PBEsol gives cubic CuAu$_{3}$In$_{8}$ [Pm-3m] a bulk modulus K of 72 GPa. PBEsol gives tetragonal RbMg$_{4}$P$_{2}$Sb [P4/mmm] a bulk modulus K of 26 GPa. HSEsol predicts that cubic Hf$_{2}$MoFe [Fm-3m] has a bulk modulus K of 177 GPa. MACE-MPA-0 (machine-learned potential) predicts that cubic Ir$_{3}$PtSn$_{8}$ [Pm-3m] has a bulk modulus K of 93 GPa. PBEsol predicts that orthorhombic AgSn$_{5}$ [Cmmm] has a bulk modulus K of 58 GPa. PET-MAD-S 1.6 (machine-learned potential) gives BaSr3AsSbBr2 [Pm] a bulk modulus K of 26 GPa. PET-OMAD-S (machine-learned potential) predicts that monoclinic WTiSiGe$_{3}$ [C2] has a bulk modulus K of 157 GPa. PBEsol gives monoclinic SnHgAg$_2$SSe$_3$ [Cm, #8] a bulk modulus K of 54 GPa. MACE-MPA-0 (machine-learned potential) gives TiPdZn2 [Pmmn] a bulk modulus K of 123 GPa. PET-OMAD-S (machine-learned potential) predicts that tetragonal Y$_{2}$O$_{2}$Te [I4/mmm] has a bulk modulus K of 81 GPa. PBEsol predicts that triclinic CsSnAlF$_{6}$ [P1] has a bulk modulus K of 21 GPa. PET-OMat-S (machine-learned potential) gives trigonal Cd$_{6}$S$_{4}$SeTe [P3m1] a bulk modulus K of 47 GPa. PET-OMat-S (machine-learned potential) gives monoclinic Na$_{2}$SiN$_{2}$ [C2/m] a bulk modulus K of 41 GPa. r2SCAN gives stannite Cu$_{2}$CdGeSe$_{4}$ a bulk modulus K of 64 GPa. MACE-MPA-0+D3(BJ) (machine-learned potential) predicts that Li2Tl2STeSe2 [P1] has a bulk modulus K of 32 GPa. r²SCAN+rVV10 predicts that trigonal Ge$_{2}$NiCl$_{6}$ [P-3] has a bulk modulus K of 18 GPa.